First-principles data

- Mg2CdO3 in P-3m1: HSE06 hybrid DFT theoretical Eg 3.65 eV